Computed values

* Hf2C (P-3m1): r²SCAN volume 16.4 Å³/atom
* Sr24Nb15O60(AsO4) (R3m): r²SCAN magnetic moment 0.00 μB/atom
* Sc4CP2 (Pbam): r²SCAN volume 17.9 Å³/atom
* RbLi6TaO6 (R-3m): r²SCAN volume 10.1 Å³/atom